| Crystal | Symmetry | System | Method | Remark | Result |
|---|---|---|---|---|---|
| Mn$_2$FeCo | R3m, No. 160 | - | MACE-MPA-0 (machine-learned potential) | without LO-TO splitting | ω$_{max}$(Γ) 201 cm^-1 |
| RhTaO$_4$ | P2/c, No. 13 | (001)-oriented surface, 10.2 Å film | BEEF-vdW | - | ionisation energy 6.05 eV |
| TiVFeCo | F-43m, No. 216 | (110)-oriented surface, 4.1 Å film | PBEsol+SOC | doubtful | magnetic moment 0.00 μ_B/atom |
| B$_4$As$_3$P | P-43m, No. 215 | - | DFT (PBEsol) | - | hole effective mass m$_h$* harmonically averaged over directions 0.252 m₀; arithmetic mean of the Voigt and Reuss shear moduli 136.0 GPa; Young's modulus E in the Hill approximation 312.7 GPa; highest zone-center phonon frequency of the computed cell 748.9 cm^-1; median of the energy distribution of optical transitions 5.611 eV; enthalpy of mixing ΔH$_{mix}$ from the F-43m end members BP and BAs 10.41 meV atom⁻¹ |
| Nb$_5$S$_2$ | P-1, No. 2 | - | HSEsol | - | DOS within ~0.4 eV of E$_F$ 0.540 states/eV per atom |
| LiSr$_3$IrO$_6$ | R-3c, No. 167 | La atom occupying a Sr lattice site, 1 in 12 | r2SCAN meta-GGA | - | total spin moment m$_s$ of the cell 7 μB; max. atomic spin moment m$_s$ 0.865 μB |
| Ruddlesden-Popper Sr$_3$Fe$_2$O$_6$ | - | (101)-oriented surface, 11.2 Å film | r2SCAN meta-GGA | not the ground state | ⟨d$_{NN}$⟩ 2.078 Å; separation of the film's two opposite outermost atomic planes 11.02 Å; closest atom–atom distance 1.838 Å |
| BaPd$_6$Sb$_4$ | P-6m2, No. 187 | - | HSE06 hybrid DFT | - | DOS within ~0.4 eV of E$_F$ 0.365 states/eV per atom |